Simulation summary

| formula | case | theory | remark | result |
|---|---|---|---|---|
| C₂H₅* dissociation to C₂H₄* and H* on the Mo/N termination of β-Mo₂N(001) | - | rev-vdW-DF2 | this method missed its lab check | Ea from the adsorbed reactant 0.40 eV |
| dissociation of adsorbed CH₂N into adsorbed HCN and H on Mo/Si-terminated tetragonal MoSi₂(110) | - | RPBE//rev-vdW-DF2 | - | Ea from the adsorbed reactant 1.06 eV |
| the reaction AlH(dmap)* → AlH* + dmap* on Al-terminated θ-CuAl2(001) | dmap: 1-dimethylamino-2-propoxide | optB88-vdW//rev-vdW-DF2 | the same calculation in rev-vdW-DF2 missed its lab check; DFT didn't follow the whole path | Ea from the adsorbed reactant 1.15 eV |
| dissociation of adsorbed SiH₂I₂ into adsorbed SiHI₂ and H on the Co/Si-terminated CoSi(100) surface | - | RPBE//rev-vdW-DF2 | an adsorbate has partly split; it probably has a faster way to split; an earlier saddle may be higher | Ea from the adsorbed reactant 0.61 eV |
| CH₃N(C)CH₂(ads) → CH₃N(C)CH(ads) + H(ads) on the Ru(0001) surface | - | r2SCAN+rVV10//rev-vdW-DF2 | the same calculation in rev-vdW-DF2 missed its lab check | Ea from the adsorbed reactant 0.59 eV |
| reaction Ti(N(CH3)2)4* → Ti(N(CH3)2)3* + N(CH3)2* on Si-terminated TiSi(210) (axes b < c < a) | - | rev-vdW-DF2 | this method missed its lab check; the barrier may be too low, as DFT didn't follow the whole path; the top lies below the separated reactants or products | Ea from the adsorbed reactant -0.01 eV; saddle-point energy with respect to the gaseous reactant -1.88 eV |
| hydrogen transfer from adsorbed CHNH₂ to the Si-terminated HfSi(210) surface (b < c < a setting) to form adsorbed CNH₂ | - | rev-vdW-DF2 | this method missed its lab check | Ea from the adsorbed reactant 1.09 eV |
| SiI₂(CH₃)₂(ads) → SiI(CH₃)₂(ads) + I(ads) on the Mo(110) surface | - | r2SCAN+rVV10//rev-vdW-DF2 | the same calculation in rev-vdW-DF2 missed its lab check; it probably has a faster way to split; further bonds break past the saddle | Ea from the adsorbed reactant 0.04 eV; saddle-point energy with respect to the gaseous reactant -1.57 eV |
| SiI₃(ads) → SiI₂(ads) + I(ads) on the Cu(111) surface | - | r2SCAN+rVV10//rev-vdW-DF2 | the same calculation in rev-vdW-DF2 missed its lab check; the path may rise further; only an estimate, as no saddle converged; further bonds break past the saddle | Ea from the adsorbed reactant 0.00 eV |
| reaction cyclo[CCHCHCHCH]* → CHCHCHCHC* on Si-terminated C54-TiSi2(111) | - | r2SCAN+rVV10//rev-vdW-DF2 | the same calculation in rev-vdW-DF2 missed its lab check; the surface itself rearranges | Ea from the adsorbed reactant 1.47 eV |
| the reaction CHCHCCHCH* → CHCHCCHC* + H* on Ni(111) | - | RPBE//rev-vdW-DF2 | - | Ea from the adsorbed reactant 0.80 eV |
| CH₂NH* dissociation to CH₂* + NH* on Al₃Ta(110)-Al | - | rev-vdW-DF2 | this method missed its lab check | Ea from the adsorbed reactant 0.88 eV; saddle-point energy with respect to the gaseous reactant -0.69 eV |
| reaction tmm* → CH2C(CH)CH2* + H* on N-terminated ε-TaN(10-11) | tmm: trimethylenemethane | optB88-vdW//rev-vdW-DF2 | the same calculation in rev-vdW-DF2 missed its lab check | Ea from the adsorbed reactant 0.97 eV |
| CH₃C(CH)(CH₃)NH₂(ads) → CH₃C(C)(CH₃)NH₂(ads) + H(ads) on the Rh(111) surface | - | rev-vdW-DF2 | this method missed its lab check | Ea from the adsorbed reactant 0.32 eV |
| Ir(acac)2(ad) → Ir(acac)(ad) + acac(ad) on the (111) face of iridium | acac: acetylacetonate | rev-vdW-DF2 | this method missed its lab check; the barrier may be too low, as DFT didn't follow the whole path; DFT didn't follow the whole path; the saddle is mainly another motion than the bond's breaking | Ea from the adsorbed reactant 0.94 eV |
| CH₂C(O)CHC(C)O(ads) → CH₂C(O)CHCC(ads) + O(ads) on the Co(0001) surface | - | optB88-vdW//rev-vdW-DF2 | the same calculation in rev-vdW-DF2 missed its lab check | Ea from the adsorbed reactant 0.98 eV |
| the reaction SiOH* → OH* + Si* on Si-terminated Mo5Si3(110) | - | rev-vdW-DF2 | this method missed its lab check | Ea from the adsorbed reactant 1.06 eV |
| Ir(CH₂CHCH₂)₂(CH₂CHCH)(ads) → Ir(CH₂CHCH₂)₂(ads) + CH₂CHCH(ads) on IrSi(011) with Si termination, axes b < a < c | - | r2SCAN+rVV10//rev-vdW-DF2 | the same calculation in rev-vdW-DF2 missed its lab check | Ea from the adsorbed reactant 0.82 eV |
| reaction SiH₂Cl(a) → SiH₂(a) + Cl(a) on δ-Ni₂Si(100), Ni termination, b < a < c axis convention | - | r2SCAN+rVV10//rev-vdW-DF2 | the same calculation in rev-vdW-DF2 missed its lab check | Ea from the adsorbed reactant 0.47 eV |
| dissociation of adsorbed CH₃CHNCH₃ into adsorbed CH₃CNCH₃ and H on the Al/Sc-terminated Al₃Sc(111) surface | - | r2SCAN+rVV10//rev-vdW-DF2 | the same calculation in rev-vdW-DF2 missed its lab check | Ea from the adsorbed reactant 0.54 eV; saddle-point energy with respect to the gaseous reactant -1.39 eV |
| surface decomposition of SiBr₃Cl* to SiBr₂Cl* + Br* on the Si termination of Mo₃Si(110) | - | optB88-vdW//rev-vdW-DF2 | the same calculation in rev-vdW-DF2 missed its lab check; DFT didn't follow the whole path | Ea from the adsorbed reactant 0.11 eV; saddle-point energy with respect to the gaseous reactant -0.60 eV |
| SiH₂Cl(ads) → SiHCl(ads) + H(ads) on the W(110) surface | - | optB88-vdW//rev-vdW-DF2 | the same calculation in rev-vdW-DF2 missed its lab check | Ea from the adsorbed reactant 0.04 eV |
| dissociation of adsorbed CH₃C(CH₂)CH₂ into adsorbed CH₃C(CH)CH₂ and H on the Al/Ni-terminated NiAl(110) surface | - | rev-vdW-DF2 | this method missed its lab check | Ea from the adsorbed reactant 0.79 eV |
| the reaction CH3C(O)CHC(CH2)O* → CH3C(O)CHCCH2* + O* on Si-terminated PtSi(011) (axes b < a < c) | - | RPBE//rev-vdW-DF2 | - | Ea from the adsorbed reactant 1.09 eV |
| Al(CH₂CHCH₂)I₂* dissociation into AlI₂* and CH₂CHCH₂* on the Al/Rh-terminated RhAl(110) surface | - | optB88-vdW//rev-vdW-DF2 | the same calculation in rev-vdW-DF2 missed its lab check | Ea from the adsorbed reactant 1.08 eV; saddle-point energy with respect to the gaseous reactant -2.34 eV |
| the reaction TiHNCl* → TiNCl* + H* on N/Ti-terminated TiN(100) | - | optB88-vdW//rev-vdW-DF2 | the same calculation in rev-vdW-DF2 missed its lab check | Ea from the adsorbed reactant 1.70 eV |
| SiHN(CH₃)₂* → N(CH₃)₂* + SiH* step on the Si-terminated ZrSi₂(021) slab (bulk axes ordered c < a < b) | - | optB88-vdW//rev-vdW-DF2 | the same calculation in rev-vdW-DF2 missed its lab check | Ea from the adsorbed reactant 0.34 eV |
| bond scission in SiHN(C(CH₃)(NCH(CH₃)₂))(CH(CH₃)₂)* giving iPr-amd* + SiH* on NiSi(111) with mixed Ni/Si termination | iPr-amd: N,N'-diisopropylacetamidinate | optB88-vdW//rev-vdW-DF2 | the same calculation in rev-vdW-DF2 missed its lab check; the surface itself rearranges; the saddle has no imaginary mode on a rigid slab | Ea from the adsorbed reactant 0.47 eV |
| the reaction Al(N(CH3)2)2(Cp)* → Al(N(CH3)2)(Cp)* + N(CH3)2* on Al-terminated Al3Ti(110) | - | rev-vdW-DF2 | this method missed its lab check | Ea from the adsorbed reactant 0.43 eV; saddle-point energy with respect to the gaseous reactant -2.30 eV |
| scission of RhH(PF₃)₃* into Rh(PF₃)₃* and H* on Si-terminated MnP-type RhSi(011) (cell axes ordered b < a < c) | - | optB88-vdW//rev-vdW-DF2 | the same calculation in rev-vdW-DF2 missed its lab check | Ea from the adsorbed reactant 0.03 eV |
| surface decomposition of SiF₂I₂* to SiFI₂* + F* on the Si termination of CoSi₂(111) | - | optB88-vdW//rev-vdW-DF2 | the same calculation in rev-vdW-DF2 missed its lab check; the path may rise further; only an estimate, as no saddle converged | Ea from the adsorbed reactant 1.02 eV; saddle-point energy with respect to the gaseous reactant 0.43 eV |
| CH₂CCCHCHCHCC* dissociation into CH₂CCCHCHCH* and C2* on the Al/Ir-terminated IrAl(110) surface | - | RPBE//rev-vdW-DF2 | - | Ea from the adsorbed reactant 1.28 eV |